First-principles data

crystal; symmetry; system; theory; remark; result
aluminum; Fm-3m; V substituting for Al at the (111) coherent twin boundary; r2SCAN meta-GGA; -; "distance from V to its nearest atom (on the site nearest the fault plane) 2.782 Å; distance from V to its nearest atom (far from the fault) 2.775 Å; relaxation volume (far from the fault) -3.1 Å³"
cobalt; P63/mmc; V replacing Co at the 1/3⟨11-20⟩(0001) edge dislocation, Burgers vector 1/3⟨11-20⟩, line along ⟨1-100⟩, glide plane (0001), one defect per 8.7 Å of line; RPBE; -; "distance from V to its nearest atom (in the bulk) 2.52 Å; Löwdin charge of V (in the bulk) 0.16 e; Hirshfeld moment of V (in the bulk) 1.36 μB"
Ti; P63/mmc; V on Ti's site at the top of the slip by 1/3[-12-10] on (10-10); r2SCAN meta-GGA; "an electronic state is unsure; this method probably overstates the magnetism"; "distance from V to its nearest atom (on the site nearest the fault plane) 2.608 Å; distance from V to its nearest atom (far from the fault) 2.789 Å"
Ir; Fm-3m; V on Ir's site at the 1/2⟨110⟩ 60° dislocation, Burgers vector 1/2⟨110⟩, line along ⟨110⟩, glide plane (111), one defect per 8.1 Å of line; GGA-PBEsol; -; "distance from V to its nearest atom (in the bulk) 2.66 Å; Löwdin charge of V (in the bulk) 0.30 e"